r2SCAN with semicore states gives an O atom (bonded to 1 In and 2 Ga at 1.81 to 2.08 Å) in InGaZnO4 in a low-density amorphous state at 5.24 g/cm³ (undefected host, quenched structure no. 6) (remark: such values missed their lab check; a learned potential made the glass) an electric quadrupole coupling constant C_Q of the O-17 nucleus of 5.11 MHz.